Computed values

surface reaction Rh(CH₂CHCH₂)(CO)₂_ads → Rh(CO)₂_ads + CH₂CHCH₂_ads over Rh(111) / harmonic transition-state theory on RPBE//rev-vdW-DF2 (remark: DFT didn't follow the whole path) / log10(k1/s⁻¹), forward step, T = 200 °C 3.4 / log10(k1/s⁻¹), forward step, T = 300 °C 4.9 / log10(k1/s⁻¹), forward step, T = 400 °C 6.0 / lg(k_rev/s⁻¹) at 300 °C, site-normalised, unit coverages 7.0 / log10 γ at 300 °C, γ = reaction probability per gas-surface collision -0.2
Mg replacing Ga near the amorphous SiO₂/amorphous InGaZnO₄ interface (structural model 2), at a depth of 3.9 Å in amorphous InGaZnO₄ from interface 1 / r2SCAN meta-GGA (remark: one site in one model; a metastable level in HSE06; the same calculation in HSE06 missed its lab check) / thermodynamic charge-state transition energy (+1/0) measured from the valence band top of amorphous InGaZnO₄ 0.55 eV / thermodynamic charge-state transition energy (0/-1) measured from the valence band top of amorphous InGaZnO₄ 0.41 eV
gaseous InH2(OMe), name: dihydrido(methoxo)indium / CCSD(T)//ωB97X-D3(BJ) (remark: not checked against measurements) / IP_vert 9.72 eV / adiabatic IE 8.91 eV / electron affinity at the fixed neutral geometry 0.12 eV / adiabatic EA 0.68 eV / anion VDE 1.49 eV
non-crystalline HfO₂ with 6.7 surface OH groups per square nanometer, reaction O-H* + Hf(MeCp)2Me(OMe) → O-Hf(MeCp)2Me* + MeOH (Hf(MeCp)2Me(OMe) = methoxo(methyl)bis(methylcyclopentadienyl)hafnium), 1.19 nm² supercell, gas pressure 10 Pa / transition-state theory on optB88-vdW//r²SCAN+rVV10 (remark: r2SCAN+rVV10 missed its lab check on sticking probabilities; a lower path may exist; one patch of a glass that a learned potential made) / activation energy of the reaction from the adsorbed state, from the local Arrhenius slope at 250 °C 0.97 eV / log10 k_fwd (k_fwd in s⁻¹, adsorbed reactant) at 250 °C 2.1 / log10(k_−1/s⁻¹) for the reverse step at 250 °C 10.4 / log10 of the reactive sticking coefficient at 250 °C -2.1
Ga dangling bond (backed by three N) with Si in place of the Ga near the interface of SiO2 on the polar faces of Al0.25Ga0.75N, Al₀.₂₅Ga₀.₇₅N side of interface 1 with SiO₂ (Al₀.₂₅Ga₀.₇₅N(0001), metal polarity), distance 0.6 Å / HISS (remark: one site in one model; its depth differs with its charge; the same calculation in HSE06 missed its lab check) / thermodynamic charge transition level ε(+2/+1) referenced to the Al₀.₂₅Ga₀.₇₅N valence band maximum 2.71 eV
dissociation of adsorbed SiF₂N(CH₃)₂ into SiFN(CH₃)₂* and F* on Si-terminated CoSi₂(111) / harmonic transition-state theory on optB88-vdW//rev-vdW-DF2 (remark: the same calculation in rev-vdW-DF2 missed its lab check on barriers) / log10(k1/s⁻¹), forward step, T = 200 °C 3.3 / log10(k1/s⁻¹), forward step, T = 300 °C 5.0 / log10(k1/s⁻¹), forward step, T = 400 °C 6.2 / lg(k_rev/s⁻¹) at 300 °C, site-normalised, unit coverages 11.4
gas-phase reaction CoCp(cod) + NH3 → Co(NH2)(cod) + CpH, cod: 1,5-cyclooctadiene / ωB97M-V//PBE0-D3(BJ) (remark: not checked against measurements; the products need a change of spin; the barrier from the reactants' complex may be much higher) / ΔH^‡ at 298 K for one step, referenced to isolated reactants 209.3 kJ mol⁻¹ / Gibbs free energy of activation at 298 K and 1 bar (one step, relative to separated reactants) 252 kJ mol⁻¹ / Gibbs free energy of activation at 500 K and 1 bar (one step, relative to separated reactants) 282 kJ mol⁻¹ / Gibbs free energy of activation at 700 K and 1 bar (one step, relative to separated reactants) 312 kJ mol⁻¹
bare Co(0001) surface, band of the in-plane vibration of H bonded to three Co (the lower in wavenumber of 2 such; one mode per cell) at the reacting site after the step EtSH → SEt* + H* (EtSH dissociates at a bond to H), cell area 0.8 nm² / r²SCAN+rVV10 (remark: such values missed their lab check in r2SCAN+rVV10; the product may have lower forms) / wave number (harmonic) 904 cm-1 / harmonic frequency with H replaced by D 639 cm-1
Al,Gd-codoped t-HfO₂ (P42/nmc) with 3.12% Al and 3.12% Gd on the cation sublattice and 1.56% of O sites vacant for charge compensation, zero external stress, random alloy modelled by one Hf₃₀AlGdO₆₃ SQS / DFT-LDA (remark: the same calculation in r2SCAN+rVV10 missed its lab check; the tetragonal cell is distorted, and is tetragonal only on average; linear only in small fields) / direction-averaged clamped-strain static permittivity 35.6 / lowest principal static dielectric constant at constant strain 20.2 / intermediate principal component of the static permittivity tensor (clamped) 36.9 / ε_max^S (static, largest principal value) 49.8
InP [No. 216], Ti on In's site at the antiphase boundary on (110), after a lateral shift from the ideal structure, charge state +1 / r2SCAN meta-GGA / Bader charge of Ti at the site nearest the fault plane 1.45 e / nearest-neighbour distance of Ti at the site closest to the fault plane 2.369 angstrom / QTAIM charge of Ti at a site remote from the fault 1.64 e / shortest bond length of Ti in the bulk-like region away from the fault 2.409 angstrom
the gas-phase dissociative ionization e⁻ + SnCl3(NH2) → SnCl3 + NH2⁺ + 2 e⁻ / PBE0-D3(BJ)//ωB97X-D3(BJ) (remark: not checked against measurements) / 0 K thermochemical limit for the reaction 13.98 eV
non-crystalline SiO₂ with 4.1 surface OH groups per square nanometer, reaction O-[C3H9Si]* + Mo(NMe2)4 → O-Mo(NMe2)3* + [C3H9Si]NMe2 (Mo(NMe2)4 = tetrakis(dimethylamido)molybdenum) at a full inhibitor layer of (dimethylamino)trimethylsilane (bound by SiMe3(NMe2) + H* → SiC3H9* + C2H7N; 2.8 per nm²), 1.45 nm² supercell, gas pressure 10 Pa / transition-state theory on optB88-vdW//r²SCAN+rVV10 (remark: not checked against measurements; one patch of a glass that a learned potential made; the slab has a lower form; with estimated vibrations) / log10 k_fwd (k_fwd in s⁻¹, adsorbed reactant) at 250 °C -17.2
amorphous InGaZnO4 (cooled at 3 K/ps), O atom (neighbours Ga at 1.84 Å (which has 4 O), Ga at 1.86 Å (4 O), Zn at 2.07 Å (5 O); H at 2.27 Å; 2.27 Å from the defect) at interstitial H (charge -1; as H on metal; nearest metals In at 1.8 Å, Ga at 1.9 Å, Ga at 2.5 Å, Ga at 2.8 Å and In at 3.8 Å) / HSE06 ΔSCF on r²SCAN geometries (remark: not checked against measurements; a learned potential made the glass; usually not the lowest form at this charge; includes a lasting rearrangement of the glass; without the cell's charged background, about 0.2 eV higher per unit of positive charge) / O 1s core-level binding energy shift relative to the O average in the defect-free film -0.09 eV
Ru(0001) + 8.9 F nm⁻² (terrace), etch step *RuO + *F → RuOF(g) (the Ru is an adatom, and takes F from the terrace), 1.01 nm² surface cell / r²SCAN+rVV10 (remark: a structure isn't fully relaxed) / Ru-F separation at the saddle point (bond formed in the reaction) 2.52 angstrom / r‡(Ru-F), shorter of two cleaved bonds 2.52 angstrom / Ru-F distance at the transition state, a bond that the reaction breaks, longer of two 4.15 angstrom / ν_imag of the transition state (lower bound) 127 cm-1
gaseous dichlorodimethylsilane (SiMe2Cl2), C atom (bonded to 3 H and Si; one of 2 alike), free molecule / r²SCAN ΔSCF on r²SCAN+rVV10 geometries / carbon 1s ionisation energy referred to the vacuum level and calibrated against one measured line 290.52 eV / C 1s binding energy shift relative to C bonded to 4 H in gas-phase CH₄ -0.32 eV / initial-state contribution to the carbon 1s chemical shift from carbon with 4 bonded hydrogen neighbours in CH₄ vapour 0.54 eV / C 1s BE shift due to final-state effects, referenced to C with 4 bonded H neighbors in CH₄ vapor -0.86 eV
bare TiN(100), reaction Ru(C6H6)(chd) → Ru(chd)* + C6H6* (Ru(C6H6)(chd) = (benzene)(1,3-cyclohexadiene)ruthenium) at a full inhibitor layer of butanethiol (bound by BuSH → C4H9S* + ½ H2; 5.6 per nm²), less one molecule per cell,, 1.78 nm² cell, gas at 10 Pa / transition-state theory on rev-vdW-DF2//r²SCAN+rVV10 (remark: not checked against measurements; from a constrained structure, not a true saddle; its electronic state is in doubt; the final products' energy is unknown; the inhibitors move aside, over an unknown barrier; the reference layer relaxed to a lower form; with estimated vibrations) / log10 of net reaction events per site per second at 150 °C, disregarding competing reactions -48.8 / log10 of net reaction events per site per second at 250 °C, disregarding competing reactions -39.7 / log10 of net reaction events per site per second at 350 °C, disregarding competing reactions -33.5